Crystal, Space group, Theory, Remark, Energy of mixing from K2AgAs and K2AgP in the Cmcm structure [meV/atom]
K4Ag2AsP, "Amm2, #38", HSE06+D3(BJ), doubtful: it includes the strain energy of another functional's geometry, 1.036